Computed values

a-Ga-Zn-O (cation ratio Ga:Zn = 5:1), O atom (bonded to 3 Ga; 3.10 Å from the defect) at interstitial H (charge +1; as a hydroxyl; nearest metals Ga at 2.4 Å, Zn at 2.4 Å, Ga at 2.6 Å, Ga at 3.1 Å and Ga at 3.2 Å) / LAK on r2SCAN geometries (remark: such values missed their lab check; a learned potential made the glass) / ¹⁷O quadrupole coupling C_Q (eQV_zz/h): 5.31 MHz
zincblende ZnS(110) surface with one H<sub>2</sub>S adsorbed per surface Zn atom and 1/3 of the molecules dissociated to SH + H, band of the bend of SH bonded to Zn (mixed with the bend of SH bonded to three Zn; one mode per cell), 1.2 nm² supercell / PBEsol (remark: not checked against measurements) / absolute IR intensity A per cell (E-field perpendicular to the surface): 4.0 km/mol
the gas-phase reaction ZrF(NMe2)3 → Zr(NMe2)3 + F / CCSD(T)//PBE0-D3(BJ) (remark: not checked against measurements) / bond dissociation enthalpy at 298 K: 655.6 kJ mol⁻¹
Al/Ni-terminated NiAl(110): AlH<sub>2</sub>(N(CH<sub>3</sub>)<sub>3</sub>)* -> AlH(N(CH<sub>3</sub>)<sub>3</sub>)* + H* / rev-vdW-DF2 / stretched Al-H bond length in the TS geometry (bond breaking): 2.59 Å / modulus of the imaginary harmonic frequency of the transition structure on a rigid slab: 343 cm^-1 / q<sub>Bader</sub>(ads) at the TS: 0.61 e / ΔE<sub>ZPE</sub>‡ for the forward reaction: -0.05 eV
isolated slab with 6 metal-atom layers built from bulk antipolar Pbca HfO<sub>2</sub> in the (100) orientation, 2 O replaced with 2 NH per face per 26 Å² surface unit cell, indices based on a 10.0 × 5.2 × 5.0 Å unit cell / r2SCAN+rVV10 (remark: not checked against measurements) / mean bond length of N bound to 4 cations (inside the film): 2.09 Å / mean Bader charge of N bound to 4 cations (inside the film): -1.64 e
α-cristobalite SiO2(101) with 4.9 F per nm², O atom (bonded to O and Si of the surface) of adsorbed atomic O, coverage 0.61 per nm² / HSE06 ΔSCF on r2SCAN+rVV10 geometries (remark: its lab check passed, but had no case like this; a bond of the surface opens; less sure, as electrons probably drifted into a level that the hole pulls down) / O 1s BE (vs. E<sub>vac</sub> of the adsorbate-free surface, one-point calibration to experiment): 540.31 eV / O 1s binding energy shift relative to the substrate peak: 1.34 eV
CH<sub>2</sub>/Ge(100) adsorption system, bare p(2×2) substrate with buckled dimers, molecularly adsorbed at 0.78 per nm² / rev-vdW-DF2//r2SCAN+rVV10 (remark: the same calculation in r2SCAN+rVV10 missed its lab check; at best metastable, as a reacted form is lower in r2SCAN+rVV10) / adsorption energy (negative if bound): -3.89 eV
TiTaN<sub>2</sub> (I4<sub>1</sub>/amd), Co diffusing interstitially, atomically ordered alloy / PBEsol on r2SCAN geometries (remark: not checked against measurements) / activation energy for migration in the [010] direction: 0.79 eV / migration barrier in all three dimensions: 0.83 eV / solution energy at the highest saddle point, relative to bulk Co: 6.36 eV
a-InGaZnO (In:Ga:Zn = 3:1:1), O atom (bonded to 4 In; 2.89 Å from the defect) at an O vacancy holding two H (charge +2; as one H on metal and a hydroxyl; the missing O was bonded to 3 In and 1 Ga; nearest metals Ga at 1.7 Å, In at 2.3 Å, In at 2.6 Å, In at 2.9 Å and In at 3.3 Å) / r2SCAN (remark: not checked against measurements; a learned potential made the glass; without the cell's charged background, about 0.2 eV higher per unit of positive charge; with the core hole its sign may differ) / initial-state chemical shift of the O 1s binding energy from its mean in the defect-free film: -0.13 eV / ΔE<sub>B</sub>(O 1s, initial state) with respect to the same site in the defect-free cell: -0.10 eV
bare Ru(0001), Cl atom (bonded to 3 Ru of the surface) of the adsorbed product of the step BCl3 → BCl2* + Cl*, coverage 0.99 per nm² / RPBE ΔSCF on r2SCAN+rVV10 geometries (remark: not checked against measurements; the product may have lower forms) / BE(Cl 2p3/2) + Φ(adsorbate-free surface) − BE(Cl 2p3/2, Cl bonded to B in BCl<sub>3</sub> gas): -2.86 eV
elementary step CH<sub>2</sub>C* → CHC* + H* on the Al-terminated (110) surface of γ-TiAl / harmonic transition-state theory on rev-vdW-DF2 (remark: this method missed its lab check on barriers) / base-10 logarithm of the forward reaction rate constant in s⁻¹ at 200 °C: 7.4 / base-10 logarithm of the forward reaction rate constant in s⁻¹ at 300 °C: 8.3 / base-10 logarithm of the forward reaction rate constant in s⁻¹ at 400 °C: 8.9 / log10 k<sub>b</sub> (s⁻¹ per site, unit coverages) at 300 °C: 3.6
beta-Ga<sub>2</sub>O<sub>3</sub> (C2/m), Zr<sub>Ga</sub> center, Ga_oct site, charge state +1, n<sub>def</sub> = 1 × 10²⁰ cm⁻³, scattering by free carriers not included / PBEsol (partly with r2SCAN force constants) + T-matrix and Boltzmann transport (remark: the same calculation in r2SCAN missed its lab check on dopants that give free carriers; the defect's scattering is probably a little low) / average inverse relaxation time for phonon-defect scattering at 1.5 THz: 1.6 ns⁻¹ / average inverse relaxation time for phonon-defect scattering at 2 THz: 12 ns⁻¹ / average inverse relaxation time for phonon-defect scattering at 3 THz: 63 ns⁻¹ / average inverse relaxation time for phonon-defect scattering at 4 THz: 65 ns⁻¹ / average inverse relaxation time for phonon-defect scattering at 6 THz: 39 ns⁻¹
Cu (Fm-3m), freestanding 0.76 nm thick membrane with (110) surface orientation, made, 6 layers of atoms, upper face decorated with ordered fluorine adatoms at an areal density of 5.5 nm⁻² / r2SCAN / electronic density of states D(E<sub>F</sub>) per atom of the conducting material: 0.346 states/(eV atom)
a-InGaZnO (In:Ga:Zn = 1:1:4), Zn atom (bonded to 4 O; to 5 O without the defect; 3.89 Å from the defect) at an O vacancy holding two H (charge 0; as two H on metals; the missing O was bonded to 1 In and 3 Zn; nearest metals Zn at 1.9 Å, Zn at 2.1 Å, Zn at 2.3 Å, In at 2.6 Å and Zn at 3.1 Å) / r2SCAN (remark: such values missed their lab check; a learned potential made the glass) / ⁶⁷Zn NQCC (C_Q): -13.5 MHz / asymmetry parameter of the nuclear quadrupole interaction: 0.79
H<sub>2</sub>S/Au(111), clean surface, molecularly adsorbed at 0.86 per nm² / rev-vdW-DF2 (remark: the real surface's reconstruction is left out) / shortest S(adsorbate)-Au(surface) bond length: 2.67 Å
interstitial chlorine in amorphous gallium zinc oxide (Ga:Zn = 1:5), where at net charge -1 it sits as a chloride ion forming 2.36 Å, 2.60 Å and 2.82 Å Cl–Zn bonds, electron chemical potential at the CBM, referred to (1/2)Cl<sub>2</sub> / DD-PBE0 (remark: a learned potential made the glass; not checked against measurements; one site in one model) / formation energy in charge state -1: -1.37 eV
surface step NH<sub>3</sub>* + F* → NH<sub>2</sub>* + HF* on the (321) face of molybdenum / optB88-vdW//rev-vdW-DF2 (remark: the same calculation in rev-vdW-DF2 missed its lab check) / activation energy relative to the separately adsorbed reactants: 1.20 eV
ZnInGaO<sub>4</sub> (R3m), Sb<sub>In</sub> center, ordered structure, +2 charge state, defect concentration 1×10²⁰ cm⁻³, 300 K, RTA, electron-phonon scattering neglected / r2SCAN + T-matrix and Boltzmann transport (remark: this method missed its lab check on dopants that give free carriers; the defect's scattering is probably a little low; the real, disordered material conducts heat much less well) / frequency below which phonons carry 50% of the heat: 1.6 THz / phonon mean-free-path threshold below which 50% of heat conduction occurs: 220 nm
reactant complex of the gas-phase reaction Ru(C2H5)Cp(CO)2 + Si(O)(OSiH3)3 → Ru(C2H4)Cp(CO)2 + Si(OH)(OSiH3)3, doublet; second reactant: a molecular model of a non-bridging oxygen, which is an Si-O radical; surface modeled: silica / PBE0-D3(BJ)//ωB97X-D3(BJ) (remark: not checked against measurements) / enthalpy minus the summed enthalpies of the isolated reactants, all at 298 K: -96.7 kJ mol⁻¹
wurtzite GaN, Ga<sub>N</sub> center, total magnetic moment 2 μB for q = +2 and 3 μB for q = +1 / HSE06 (remark: such values missed their lab check) / emission bandwidth at 0 K for electron capture by a center of charge +2: 0.40 eV
hydroxylated m-ZrO<sub>2</sub>(-111) at a bridging OH coverage of 4.5 nm⁻², C atom (in C3H9Si; bonded to 3 H and Si; one of 3 alike) of reacted SiMe3Cl (split into C3H9Si (on O) and Cl (on Zr)), 0.75 nm⁻² coverage / PBEsol ΔSCF on r2SCAN+rVV10 geometries (remark: its lab check passed, but had no case like this; other products may be lower) / C 1s BE (vs. E<sub>vac</sub> of the adsorbate-free surface, one-point calibration to experiment): 289.11 eV
Ti-substituted Pca2₁ Hf<sub>0.5</sub>Zr<sub>0.5</sub>O<sub>2</sub>, 6.25% of cation sites, one Hf<sub>15</sub>Zr<sub>15</sub>Ti<sub>2</sub>O<sub>64</sub> quasi-random supercell as a single-domain (001) film, equibiaxial strain of -3%, Voigt axes set with 1 on the long axis and 3 on the polarization vector counted from the fluorite structure / r2SCAN (remark: not checked against measurements) / piezoelectric stress coefficient e<sub>31</sub>: -0.97 C m⁻² / piezoelectric stress coefficient e<sub>32</sub>: -1.97 C m⁻² / piezoelectric stress coefficient e<sub>15</sub>: -0.06 C m⁻² / piezoelectric stress coefficient e<sub>24</sub>: 0.94 C m⁻²
polar orthorhombic (Pca21) ZrO2 with Lu on 12.5% of the cation sites and compensating vacancies on 3.12% of the O sites, stress-free, one quasi-random Zr28Lu4O62 cell, uniform polarization reversal with the polar and spacer layers swapping roles / r2SCAN+rVV10 (remark: not checked against measurements) / ferroelectric switching barrier: 30.1 meV per formula unit / reaction energy of polarization switching, E<sub>final</sub> − E<sub>initial</sub>, without dopant rearrangement: 28.9 meV per formula unit / P<sub>s</sub> along c (ΔP/2): 41.0 μC/cm2
polar orthorhombic Hf<sub>0.5</sub>Zr<sub>0.5</sub>O<sub>2</sub> (space group 29) with cation-site Ba at 6.25% and compensating O vacancies on 3.12% of the O sublattice, (001) thin film under +2% biaxial strain, one quasirandom Hf<sub>15</sub>Zr<sub>15</sub>Ba<sub>2</sub>O<sub>62</sub> supercell / HSE06 on r2SCAN+rVV10 geometries (remark: not checked against measurements) / calculated E<sub>g</sub> (counting any defect levels): 5.18 eV